Computed values

We ran rev-vdW-DF2 on cyclo[C(CH2CH3)(SiI2)CHCHCHCH]* on Co/Si-terminated CoSi2(110) (remark: this method missed its lab check; some starts fell apart, so it may be short-lived) and found that its formation energy relative to CH4(g), SiH4(g), HI(g) and H2(g) is 3.34 eV.
We ran r2SCAN+rVV10//rev-vdW-DF2 on SiI2OH adsorbed on Si-terminated Mo5Si3(110) (remark: the same calculation in rev-vdW-DF2 missed its lab check; some starts fell apart, so it may be short-lived) and found that its formation energy relative to H2O(g), SiH4(g), HI(g) and H2(g) is -3.92 eV.
We ran rev-vdW-DF2 on HCO adsorbed on Mo(321) precovered with 1.2 C6H6 per nm² (1.67 nm² cell) (remark: this method missed its lab check on clean surfaces) and found that its formation energy referenced to gas-phase CH4, H2O and H2 is 0.18 eV.
When H interstitial in amorphous In-W-Zn-O (In:W:Zn = 3:1:2) (mean of 3 sites with 1 In coordinating the site, E_F at the conduction band bottom, against ½H2) is calculated with DFT-HSE06 (remark: a learned potential made the glass; not checked against measurements; single trapped electrons weren't searched, and may be lower in hybrids), the formation energy of the defect with charge -1 (non-hydride configurations excluded at charge -1) is 0.04 eV.